(11-20) GaAlAsSb surface (P3m1), thickness t = 6.3 Å by PBE (remark: doubtful: it includes the strain energy of another functional's geometry) -> surface energy 0.5 J/m²
Ti4C3N (R-3m), (11-20) surface, 7.6 Å film by BLYP (remark: doubtful: it includes the strain energy of another functional's geometry) -> surface energy 3.0 J/m²
Sn2Si3GeN8 (Pm), Sn_i^{×}, relative to the pure elements, supercell of 28 atoms by r²SCAN -> formation energy 3.7 eV
InGaSe2 (P-3m1), sheet, 3 layers by HSE06@PBE -> theoretical smallest direct gap 1.538 eV
FeCo8Se8 (Fm-3m) by PBE (remark: doubtful: it includes the strain energy of another functional's geometry) -> formation energy -0.2 eV per atom
ZrIn3CN3 (Pm-3m) by PBEsol -> volume 13 Å³ per atom
CaMg3 (Fm-3m), Au_Mg (next to 8 Mg), 1 out of 24 by PBE -> density of states within about 0.4 eV of the Fermi level 0.467 states/eV per atom
HfZrSe2Te2 (C2/m), nanosheet, number of layers: 1 by PBE+D3(BJ) (remark: doubtful) -> density of states within about 0.2 eV of the Fermi level 0.185 states/eV per atom